Computed values

crystal  symmetry  system  functional  remark  result
Ni3InN  Pm-3m  (100) surface  r2SCAN  on the Ni2N side of (100), N next to Ni, H to N  activation barrier E<sub>a</sub> for NH<sub>3</sub>(ads) dissociation calculated with the r2SCAN functional 1.21 eV; activation barrier E<sub>a</sub> for dissociative adsorption of NH<sub>3</sub>(g) calculated with the r2SCAN functional 0.74 eV; E<sub>ads</sub>(dissociated NH<sub>3</sub>, adjacent fragments, r2SCAN) 0.69 eV; transition-state (TS) energy for NH<sub>3</sub> splitting at the r2SCAN level 0.745 eV
Sc2Ge3  Immm  (011) surface  r2SCAN  on (011), N next to Sc, H to Ge and Sc  activation barrier E<sub>a</sub> for NH<sub>3</sub>(ads) dissociation calculated with the r2SCAN functional 1.04 eV; activation barrier E<sub>a</sub> for dissociative adsorption of NH<sub>3</sub>(g) calculated with the r2SCAN functional 0.01 eV; E<sub>ads</sub>(dissociated NH<sub>3</sub>, adjacent fragments, r2SCAN) -0.82 eV; transition-state (TS) energy for NH<sub>3</sub> splitting at the r2SCAN level 0.008 eV
(110)-oriented gallium antimonide-I surface  -  -  r2SCAN  on (110), N next to Ga, H to Sb  activation barrier E<sub>a</sub> for NH<sub>3</sub>(ads) dissociation calculated with the r2SCAN functional 1.45 eV; activation barrier E<sub>a</sub> for dissociative adsorption of NH<sub>3</sub>(g) calculated with the r2SCAN functional 0.39 eV; E<sub>ads</sub>(dissociated NH<sub>3</sub>, adjacent fragments, r2SCAN) 0.13 eV; transition-state (TS) energy for NH<sub>3</sub> splitting at the r2SCAN level 0.391 eV
(112)-oriented FeRe<sub>2</sub>Ge surface  I-4m2  -  r2SCAN  on (112), N next to Re, H to Fe and Re  activation barrier E<sub>a</sub> for NH<sub>3</sub>(ads) dissociation calculated with the r2SCAN functional 1.14 eV; activation barrier E<sub>a</sub> for dissociative adsorption of NH<sub>3</sub>(g) calculated with the r2SCAN functional 0.16 eV; transition-state (TS) energy for NH<sub>3</sub> splitting at the r2SCAN level 0.16 eV
(001)-oriented Au<sub>3</sub>La<sub>4</sub>Ge surface  Pmm2  -  r2SCAN  on the first side of (001), N next to La, H to Au and La  activation barrier E<sub>a</sub> for NH<sub>3</sub>(ads) dissociation calculated with the r2SCAN functional 0.67 eV; E<sub>ads</sub>(dissociated NH<sub>3</sub>, adjacent fragments, r2SCAN) -1.34 eV; transition-state (TS) energy for NH<sub>3</sub> splitting at the r2SCAN level -0.067 eV
(110)-oriented NbTiN<sub>2</sub> surface  P4/mmm  -  r2SCAN  on (110), N next to Nb, H to N and Nb  activation barrier E<sub>a</sub> for NH<sub>3</sub>(ads) dissociation calculated with the r2SCAN functional 0.88 eV; transition-state (TS) energy for NH<sub>3</sub> splitting at the r2SCAN level -0.025 eV
antiperovskite Ca3SnO  Pm-3m  (110) surface  r2SCAN  on (110), N next to Ca, H to Ca and O  activation barrier E<sub>a</sub> for NH<sub>3</sub>(ads) dissociation calculated with the r2SCAN functional 0.44 eV; transition-state (TS) energy for NH<sub>3</sub> splitting at the r2SCAN level -0.358 eV
(001)-oriented Bi<sub>4</sub>Sc<sub>5</sub>Se surface  I4/mmm  -  r2SCAN  on the first side of (001), nearest to Bi and Sc  activation barrier E<sub>a</sub> for NH<sub>3</sub>(ads) dissociation calculated with the r2SCAN functional 1.78 eV; activation barrier E<sub>a</sub> for dissociative adsorption of NH<sub>3</sub>(g) calculated with the r2SCAN functional 0.80 eV; E<sub>ads</sub>(dissociated NH<sub>3</sub>, adjacent fragments, r2SCAN) 0.78 eV; transition-state (TS) energy for NH<sub>3</sub> splitting at the r2SCAN level 0.804 eV
(110)-oriented Al<sub>4</sub>CoFe<sub>2</sub> surface  I4/mmm  -  r2SCAN  on the CoAl2 side of (110), nearest to Al and Co  activation barrier E<sub>a</sub> for NH<sub>3</sub>(ads) dissociation calculated with the r2SCAN functional 0.52 eV; E<sub>ads</sub>(dissociated NH<sub>3</sub>, adjacent fragments, r2SCAN) -1.17 eV; transition-state (TS) energy for NH<sub>3</sub> splitting at the r2SCAN level -0.115 eV
(10-110)-oriented Dy<sub>5</sub>S<sub>4</sub> surface  R-3m  -  r2SCAN  on (1 0 −1 10), next to Dy  activation barrier E<sub>a</sub> for NH<sub>3</sub>(ads) dissociation calculated with the r2SCAN functional 0.66 eV; E<sub>ads</sub>(dissociated NH<sub>3</sub>, adjacent fragments, r2SCAN) -2.78 eV; transition-state (TS) energy for NH<sub>3</sub> splitting at the r2SCAN level -0.279 eV
(103)-oriented Al<sub>3</sub>FeMn<sub>2</sub> surface  P4/mmm  -  r2SCAN  on (103), next to Mn  activation barrier E<sub>a</sub> for NH<sub>3</sub>(ads) dissociation calculated with the r2SCAN functional 1.24 eV; activation barrier E<sub>a</sub> for dissociative adsorption of NH<sub>3</sub>(g) calculated with the r2SCAN functional 0.62 eV; transition-state (TS) energy for NH<sub>3</sub> splitting at the r2SCAN level 0.621 eV
SrMnO3  Pm-3m  (211) surface  r2SCAN  on (211), N next to Mn and Sr, H to Mn and O  activation barrier E<sub>a</sub> for NH<sub>3</sub>(ads) dissociation calculated with the r2SCAN functional 0.55 eV; transition-state (TS) energy for NH<sub>3</sub> splitting at the r2SCAN level -0.251 eV
(0001)-oriented V<sub>2</sub>Ti<sub>3</sub>Ge<sub>3</sub> surface  P6<sub>3</sub>/mcm  -  r2SCAN  on (0001), N next to Ti and V, H to Ti  activation barrier E<sub>a</sub> for NH<sub>3</sub>(ads) dissociation calculated with the r2SCAN functional 0.68 eV; E<sub>ads</sub>(dissociated NH<sub>3</sub>, adjacent fragments, r2SCAN) -2.78 eV; transition-state (TS) energy for NH<sub>3</sub> splitting at the r2SCAN level -0.439 eV
(111)-oriented β-molybdenum monoboride surface  -  -  r2SCAN  on (111), N next to Mo, H to B and Mo  activation barrier E<sub>a</sub> for NH<sub>3</sub>(ads) dissociation calculated with the r2SCAN functional 1.51 eV; activation barrier E<sub>a</sub> for dissociative adsorption of NH<sub>3</sub>(g) calculated with the r2SCAN functional 0.40 eV; E<sub>ads</sub>(dissociated NH<sub>3</sub>, adjacent fragments, r2SCAN) -0.89 eV; transition-state (TS) energy for NH<sub>3</sub> splitting at the r2SCAN level 0.396 eV
(010)-oriented Sn<sub>3</sub>Sr<sub>7</sub>O<sub>2</sub> surface  Cmmm  -  r2SCAN  on (010), N next to Sr, H to Sn and Sr  activation barrier E<sub>a</sub> for NH<sub>3</sub>(ads) dissociation calculated with the r2SCAN functional 1.35 eV; activation barrier E<sub>a</sub> for dissociative adsorption of NH<sub>3</sub>(g) calculated with the r2SCAN functional 0.64 eV; transition-state (TS) energy for NH<sub>3</sub> splitting at the r2SCAN level 0.638 eV
(001)-oriented Bi<sub>5</sub>In<sub>4</sub>Ba<sub>5</sub> surface  P4nc  -  r2SCAN  on the Ba side of (001), N next to Ba, H to Ba and Bi  activation barrier E<sub>a</sub> for NH<sub>3</sub>(ads) dissociation calculated with the r2SCAN functional 1.14 eV; activation barrier E<sub>a</sub> for dissociative adsorption of NH<sub>3</sub>(g) calculated with the r2SCAN functional 0.58 eV; E<sub>ads</sub>(dissociated NH<sub>3</sub>, adjacent fragments, r2SCAN) -0.06 eV; transition-state (TS) energy for NH<sub>3</sub> splitting at the r2SCAN level 0.576 eV
(100)-oriented Sc<sub>3</sub>LiTe<sub>4</sub> surface  I4/mmm  -  r2SCAN  on (100), N next to Sc, H to Sc and Te  activation barrier E<sub>a</sub> for NH<sub>3</sub>(ads) dissociation calculated with the r2SCAN functional 2.05 eV; activation barrier E<sub>a</sub> for dissociative adsorption of NH<sub>3</sub>(g) calculated with the r2SCAN functional 1.02 eV; transition-state (TS) energy for NH<sub>3</sub> splitting at the r2SCAN level 1.018 eV
(112)-oriented La<sub>4</sub>Sb<sub>2</sub>O surface  I4/mmm  -  r2SCAN  on (112), next to La  activation barrier E<sub>a</sub> for NH<sub>3</sub>(ads) dissociation calculated with the r2SCAN functional 0.66 eV; E<sub>ads</sub>(dissociated NH<sub>3</sub>, adjacent fragments, r2SCAN) -2.16 eV; transition-state (TS) energy for NH<sub>3</sub> splitting at the r2SCAN level -0.213 eV
ZrTaC2  R-3m  (10-14) surface  r2SCAN  on (10−14), N next to Zr, H to C and Zr  activation barrier E<sub>a</sub> for NH<sub>3</sub>(ads) dissociation calculated with the r2SCAN functional 0.96 eV; activation barrier E<sub>a</sub> for dissociative adsorption of NH<sub>3</sub>(g) calculated with the r2SCAN functional 0.11 eV; transition-state (TS) energy for NH<sub>3</sub> splitting at the r2SCAN level 0.109 eV
(100)-oriented Sc<sub>3</sub>LiSe<sub>4</sub> surface  I4/mmm  -  r2SCAN  on (100), next to Sc  activation barrier E<sub>a</sub> for NH<sub>3</sub>(ads) dissociation calculated with the r2SCAN functional 1.99 eV; activation barrier E<sub>a</sub> for dissociative adsorption of NH<sub>3</sub>(g) calculated with the r2SCAN functional 1.03 eV; E<sub>ads</sub>(dissociated NH<sub>3</sub>, adjacent fragments, r2SCAN) -0.58 eV; transition-state (TS) energy for NH<sub>3</sub> splitting at the r2SCAN level 1.031 eV
Mo6Fe3NiN2  P21  (100) surface  r2SCAN  on (100), next to Mo  activation barrier E<sub>a</sub> for NH<sub>3</sub>(ads) dissociation calculated with the r2SCAN functional 0.20 eV; transition-state (TS) energy for NH<sub>3</sub> splitting at the r2SCAN level -1.044 eV
(010)-oriented ZnTi<sub>2</sub>N surface  Cmcm  -  r2SCAN  on (010), next to Ti and Zn  activation barrier E<sub>a</sub> for NH<sub>3</sub>(ads) dissociation calculated with the r2SCAN functional 0.92 eV; activation barrier E<sub>a</sub> for dissociative adsorption of NH<sub>3</sub>(g) calculated with the r2SCAN functional 0.37 eV; E<sub>ads</sub>(dissociated NH<sub>3</sub>, adjacent fragments, r2SCAN) -0.91 eV; transition-state (TS) energy for NH<sub>3</sub> splitting at the r2SCAN level 0.37 eV
zincochromite (zinc chromite)  -  (111) slab  r2SCAN  on (111), N next to Cr, H to O  activation barrier E<sub>a</sub> for NH<sub>3</sub>(ads) dissociation calculated with the r2SCAN functional 0.13 eV
ErMnGe  Pnma  (210) surface  r2SCAN  on (210), N next to Er, H to Mn  activation barrier E<sub>a</sub> for NH<sub>3</sub>(ads) dissociation calculated with the r2SCAN functional 1.20 eV; transition-state (TS) energy for NH<sub>3</sub> splitting at the r2SCAN level -0.007 eV